{"formula": "t-zirconium(IV) oxide", "xc": "r²SCAN+rVV10", "shear modulus [GPa]": 78.6, "elastic modulus (E) [GPa]": 208, "expt.": "Young's modulus 200 GPa (TZP ceramic); ZrO2 (monoclinic, P21/c): shear modulus 96 GPa (polycrystal, 298 K)"}
{"formula": "Y2InSn3", "sg": "Amm2, #38", "xc": "r²SCAN+rVV10", "shear modulus [GPa]": 40, "elastic modulus (E) [GPa]": 100}
{"formula": "Zr3GaC", "sg": "Cmcm, #63", "xc": "r2SCAN meta-GGA", "shear modulus [GPa]": 95, "elastic modulus (E) [GPa]": 232}
{"formula": "Gd2HgO4", "sg": "P-3m1", "xc": "r2SCAN meta-GGA", "shear modulus [GPa]": 18, "elastic modulus (E) [GPa]": 52}
{"formula": "Zr3CSb", "sg": "Cmcm, #63", "xc": "r2SCAN meta-GGA", "shear modulus [GPa]": 82, "elastic modulus (E) [GPa]": 205}
{"formula": "DyMgIn", "sg": "P-62m, #189", "xc": "r2SCAN meta-GGA", "shear modulus [GPa]": 45, "elastic modulus (E) [GPa]": 108}
{"formula": "silicon sesquitelluride", "sg": "P-31m, #162", "xc": "r²SCAN+rVV10", "shear modulus [GPa]": 15, "elastic modulus (E) [GPa]": 39}
{"formula": "Pd5Cu2Al", "sg": "Pbam, #55", "xc": "r2SCAN meta-GGA", "shear modulus [GPa]": 57, "elastic modulus (E) [GPa]": 154}
{"formula": "RbGe3As3", "sg": "Pnma", "xc": "r2SCAN meta-GGA", "shear modulus [GPa]": 12, "elastic modulus (E) [GPa]": 28}
{"formula": "In3Se4", "sg": "R-3m, #166", "xc": "r²SCAN+rVV10", "shear modulus [GPa]": 10, "elastic modulus (E) [GPa]": 27}
{"formula": "ordered In0.75Ga0.25Sb", "sg": "I-42m, #121", "xc": "r²SCAN+rVV10", "shear modulus [GPa]": 25, "elastic modulus (E) [GPa]": 64}
{"formula": "PdZn7Ge8As12P4", "sg": "P1", "xc": "r2SCAN meta-GGA", "shear modulus [GPa]": 31, "elastic modulus (E) [GPa]": 82}